Simulation summary

| Crystal | Space group | Case | Theory | Result |
|---|---|---|---|---|
| InLa$_2$Pd$_2$(201) slab | P4/mbm | - | RPBE | DFT (RPBE) adsorption energy for N* -0.63 eV |
| NNiPTh(102) slab | P4/nmm | - | RPBE | DFT (RPBE) adsorption energy for N* 0.45 eV |
| ErNiSi$_2$(131) slab | Cmcm | - | RPBE | DFT (RPBE) adsorption energy for N* -0.72 eV |
| NiNdC2 (111) | Amm2 | - | RPBE | DFT (RPBE) adsorption energy for N* -0.65 eV |
| OsRh2Ir2 | P63/mmc | (0001) surface | RPBE | DFT (RPBE) adsorption energy for N* 0.04 eV; DFT (RPBE) adsorption energy for O* 0.59 eV; RPBE adsorption energy difference E$_{ads}$(N) − E$_{ads}$(O) -0.55 eV |
| B$_4$Co$_{11}$Tm$_3$(0001) slab | P6/mmm | - | RPBE | DFT (RPBE) adsorption energy for N* -1.07 eV; DFT (RPBE) adsorption energy for O* -1.18 eV; RPBE adsorption energy difference E$_{ads}$(N) − E$_{ads}$(O) 0.11 eV |
| EuLiP$_2$Pt$_2$(11-21) slab | P-3m1 | - | RPBE | DFT (RPBE) adsorption energy for N* -0.19 eV |
| Ru3DyB2 (10-10) | P6/mmm | - | RPBE | DFT (RPBE) adsorption energy for N* -1.29 eV |
| Ru2PrB2 (111) | Fddd | - | RPBE | DFT (RPBE) adsorption energy for N* -0.82 eV |
| B$_2$Ru$_3$Th(11-21) slab | P6/mmm | - | RPBE | DFT (RPBE) adsorption energy for N* -1.21 eV |
| Fe$_{13}$Ga$_7$Ge$_3$Mn$_5$(001) slab | Pmm2 | - | RPBE | DFT (RPBE) adsorption energy for N* 0.19 eV; DFT (RPBE) adsorption energy for O* 0.11 eV; RPBE adsorption energy difference E$_{ads}$(N) − E$_{ads}$(O) 0.08 eV |
| CaP$_4$Ru$_6$(10-11) slab | P-6m2 | - | RPBE | DFT (RPBE) adsorption energy for N* -1.30 eV |
| HfOsP(11-21) slab | P-62m | - | RPBE | DFT (RPBE) adsorption energy for N* -0.84 eV |
| B$_2$Os$_2$Pr(111) slab | Fddd | - | RPBE | DFT (RPBE) adsorption energy for N* -0.87 eV |
| LiPbSbTh(102) slab | P4/nmm | - | RPBE | DFT (RPBE) adsorption energy for N* -1.72 eV |
| LaRhSi(110) slab | P2$_1$3 | - | RPBE | DFT (RPBE) adsorption energy for N* -1.18 eV |
| FeB-type CuYb(210) slab | - | - | RPBE | DFT (RPBE) adsorption energy for N* -0.47 eV |
| C$_3$Mo$_2$Sm$_2$(20-1) slab | C2/m | - | RPBE | DFT (RPBE) adsorption energy for N* -0.32 eV |
| Ge$_2$Ni$_2$Sm(001) slab | I4/mmm | - | RPBE | DFT (RPBE) adsorption energy for N* -0.21 eV |
| AlLaPd$_2$(101) slab | Pnma | - | RPBE | DFT (RPBE) adsorption energy for N* -0.80 eV |
| MoPZr(11-21) slab | P-62m | - | RPBE | DFT (RPBE) adsorption energy for N* -1.92 eV |
| Ge$_2$ReRu$_4$V$_3$(0001) slab | R-3m | - | RPBE | DFT (RPBE) adsorption energy for N* -0.62 eV |
| MnPZr(001) slab | Pnma | - | RPBE | DFT (RPBE) adsorption energy for N* -1.79 eV |
| beta-BW(010) slab | Cmcm | - | RPBE | DFT (RPBE) adsorption energy for N* -0.89 eV; DFT (RPBE) adsorption energy for O* -0.39 eV; RPBE adsorption energy difference E$_{ads}$(N) − E$_{ads}$(O) -0.49 eV |
| Ag$_2$In$_3$PdY$_3$(11-21) slab | P-6 | - | RPBE | DFT (RPBE) adsorption energy for N* -0.95 eV |
| SbTc$_2$Zr(311) slab | Fm-3m | - | RPBE | DFT (RPBE) adsorption energy for N* -1.31 eV |
| Ir$_2$P$_2$Tm(112) slab | P4/nmm | - | RPBE | DFT (RPBE) adsorption energy for N* 0.37 eV |
| C$_4$MoW$_3$(001) slab | Imm2 | - | RPBE | DFT (RPBE) adsorption energy for N* -0.73 eV |
| IrPt$_2$Re(0001) slab | P6$_3$/mmc | - | RPBE | DFT (RPBE) adsorption energy for N* -0.44 eV; DFT (RPBE) adsorption energy for O* 0.29 eV; RPBE adsorption energy difference E$_{ads}$(N) − E$_{ads}$(O) -0.73 eV |
| PRuTh(112) slab | I4$_1$md | - | RPBE | DFT (RPBE) adsorption energy for N* -0.44 eV |
| AsTiZr(001) slab | I4/mmm | - | RPBE | DFT (RPBE) adsorption energy for N* -0.42 eV |
| Fe$_6$Ga$_3$Ge$_2$Mn$_3$(001) slab | Amm2 | - | RPBE | DFT (RPBE) adsorption energy for N* -0.18 eV; DFT (RPBE) adsorption energy for O* 0.09 eV; RPBE adsorption energy difference E$_{ads}$(N) − E$_{ads}$(O) -0.26 eV |